First-principles data

* B2 ZnCu: fully quasi-harmonic phonons in HSE06 (with r²SCAN's k-mesh correction) mean linear thermal expansivity at T = 300 K from fully quasi-harmonic HSE06 phonons 24.4 ppm/°C
* BeB2O4 in R-3: fully quasi-harmonic phonons in HSE06 (with r²SCAN's k-mesh correction) mean linear thermal expansivity at T = 300 K from fully quasi-harmonic HSE06 phonons 2.6 ppm/°C
* β-Ge3N4 in P63/m: fully quasi-harmonic phonons in HSE06 (with r²SCAN's k-mesh correction) mean linear thermal expansivity at T = 300 K from fully quasi-harmonic HSE06 phonons 1.3 ppm/°C
* Al<sub>8</sub>Ir<sub>16</sub>HfSc<sub>7</sub> in Fm-3m, No. 225: fully quasi-harmonic phonons in HSE06 (with r²SCAN's k-mesh correction) mean linear thermal expansivity at T = 300 K from fully quasi-harmonic HSE06 phonons 7.3 ppm/°C
* Nb<sub>3</sub>TiO<sub>6</sub> in R-3, No. 148: fully quasi-harmonic phonons in HSE06 (with r²SCAN's k-mesh correction) mean linear thermal expansivity at T = 300 K from fully quasi-harmonic HSE06 phonons 4.7 ppm/°C
* ScSbO4 in Cmmm: fully quasi-harmonic phonons in HSE06 (with r²SCAN's k-mesh correction) mean linear thermal expansivity at T = 300 K from fully quasi-harmonic HSE06 phonons 4.3 ppm/°C
* CaB<sub>2</sub>C<sub>14</sub> in Fmm2, No. 42: fully quasi-harmonic phonons in HSE06 (with r²SCAN's k-mesh correction) mean linear thermal expansivity at T = 300 K from fully quasi-harmonic HSE06 phonons 3.6 ppm/°C
* GaBe<sub>2</sub>LiSe<sub>4</sub> in I-4, No. 82: fully quasi-harmonic phonons in HSE06 (with r²SCAN's k-mesh correction) mean linear thermal expansivity at T = 300 K from fully quasi-harmonic HSE06 phonons 8.8 ppm/°C
* BeTm<sub>2</sub>B<sub>3</sub>C<sub>2</sub> in Pmc2<sub>1</sub>, No. 26: fully quasi-harmonic phonons in HSE06 (with r²SCAN's k-mesh correction) mean linear thermal expansivity at T = 300 K from fully quasi-harmonic HSE06 phonons 6.6 ppm/°C